trigonal ScAlTeO6 (space group P312), temperature: 300; Boltzmann equation in r²SCAN; mean lattice thermal conductivity in r2SCAN at 300 K 14.3 W/(m K); lattice thermal conductivity in its worst direction at 300 K by the Boltzmann equation in r2SCAN 11.83 W/(m K); ratio of the best direction's lattice thermal conductivity to the worst's at 300 K by the Boltzmann equation in r2SCAN 1.31; mean width of the phonons, as a share of their frequency, at 300 K by the Boltzmann equation in r2SCAN 0.86 %; share of the lattice thermal conductivity that is tunnelling between modes at 300 K by the Boltzmann equation in r2SCAN 1.30 %
PbBi2O4 (space group R-3m); HSE06+D3; volume 19.1 Å³/atom